DFT results

compound  symmetry  method  heat of formation [eV atom⁻¹]
BiNbO4  Pnna  r²SCAN  -2.30